DFT results

Formula; Symmetry; Theory; Result
Cd2Mg2S3Se; Cm, no. 8; r2SCAN+D3(BJ); harmonic mean of the directional hole effective masses 0.571 m_0
SrCa5O6; C2/m; r2SCAN+rVV10; mean atomic volume 14.2 Å3/atom